## Gd₂Ni₂In [P4/mbm]
DFT-PBEsol results
formation energy: -0.5 eV/atom